Calculations on a neutral missing Na atom (v(Na)) in NaSbO2 [#15] (32-atom cell, from the pure elements) with MACE-MPA-0 (machine-learned potential) yield a formation energy of 2.00 eV.

Calculations on a (110) film of CeTe (about 8 Å thick, with Bi for the outermost Ce) with DFT (PBEsol) yield a total magnetic moment per atom of 0.09 Bohr magnetons per atom.

Calculations on SnGeSi14 [#8] with GFN1-xTB (tight binding) yield an isotropic aggregate VP of 7.120 km s⁻¹, a vt (polycrystal) of 3.913 km s⁻¹ and a θD^el of 459.1 K.

With DFT (PBE), we obtain for a (0001)-oriented hcp Ru surface (10.6 Å film) an E_surf of 2.67 J/m².

Calculations on a (110)-oriented CoRhAl2 surface [#123] (8.3 Å film) with DFT (PBE) yield a DOS within ~0.2 eV of EF of 0.498 states/eV per atom, a spin polarisation in the vicinity of the Fermi level of -20.11 % and a maximum local spin moment of 0.486 μ_B.

With RPBE, we obtain for substitutional Te on the Cl site (Te(Cl)) in a sheet of PbCl2 (7.14% Te) (remark: doubtful) a vacuum work function of 6.40 eV.

Calculations on a neutral Ta vacancy in TaMoS4 [P-6m2] (24-atom cell, from the pure elements) with PBE+D3(BJ) yield a formation energy of 5.55 eV.

With DFT (PBEsol), we obtain for a (11-20)-oriented Co2PtNi2 surface [#160] (7.7 Å film) a total magnetic moment per atom of 1.06 Bohr magnetons per atom.

Calculations on a (001)-oriented C49-TiSi2 surface (7.1 Å film) with DFT-LDA yield a DOS within ~0.2 eV of EF of 0.450 states/eV per atom.

Calculations on a neutral missing Ba atom (v(Ba)) (site 1 of 3) in gamma-Ba4Ta2O9 [#176] (30-atom cell) with DFT (PBEsol) yield a mean radial displacement of the defect's first coordination shell (positive outward) of 0.101 Å and a max. displacement of host atoms of 0.227 Å.

With DFT (PBEsol), we obtain for HfZrN2 [#187] a bulk modulus K of 275 GPa.

With r2SCAN meta-GGA, we obtain for TiTaCo6 [#123] a DOS within ~0.4 eV of EF of 0.880 states/eV per atom.

With DFT (PBEsol), we obtain for IrPtNi2Si4 [#6] an a-axis length of 5.266 Å, a b of 3.482 Å and a cell parameter along the c axis of 5.787 Å.

With vdW-DF2, we obtain for a neutral Al interstitial in Ga2AlAs3 [P-4m2] (24-atom cell) (remark: doubtful) a total magnetization of the cell of 0.078 μ_B and a maximum local spin moment of 0.026 μ_B.

With TPSS, we obtain for substitutional Pb on the Nb site (Pb(Nb)) in VNbCN [#156] (25% Pb) a DOS within ~0.4 eV of EF of 0.507 states/eV per atom.

Calculations on a neutral missing Zr atom (v(Zr)) in HfZrCN [#123] (32-atom cell, from the pure elements) with r2SCAN meta-GGA yield a formation energy of 6.08 eV.

Calculations on a (110)-oriented CrAu4 surface [#87] (4.6 Å film) with PET-OMat-S (machine-learned potential) yield an E_surf of 0.98 J/m².

Calculations on a (110) thin film of MgCd (about 8 Å thick) with DFT (PBEsol) yield a vacuum work function of 3.91 eV.

With PBE+D3(BJ), we obtain for a neutral H interstitial in Mo4S5Se3 [Pm] (24-atom cell) a max. displacement of host atoms of 0.062 Å.

Calculations on a (111)-oriented fcc Ag surface (9.6 Å film) with DFT (PBE) yield a mean NN distance of 2.916 Å, a film thickness measured between the outermost atomic centers of 7.139 Å and a minimum interatomic distance of 2.916 Å.

With PBEsol+D3(BJ), we obtain for a (100)-oriented In3PAs2 surface [#119] (8.5 Å film) an EA of 4.08 eV.

Calculations on a (010)-oriented Nb2O5 surface [#59] (19.3 Å film) with HSE06@PBE yield a calculated direct band gap of 3.839 eV. In the lab, bulk Nb2O5 (orthorhombic, Pbam) shows a band gap of 3.5 eV.

Calculations on LiMg2Ag [#225] with PBE+D3(BJ) yield a calculated energy gap of 0.00 eV.

With PET-OMat-S (machine-learned potential), we obtain for D022 TiAl3 an E_form of -0.39 eV/atom. Experimentally, TiAl3 (I4/mmm) has a formation enthalpy of -146.4 kJ/mol (DO22, 298 K).